indium monoarsenide [No. 216], in compression along [110], other stresses relaxed / r2SCAN meta-GGA / separation of the indium–arsenic neighbours most extended by the load at 10% applied compressive strain: 2.630 Å / separation of the indium–arsenic neighbours most extended by the load at 12% applied compressive strain: 2.626 Å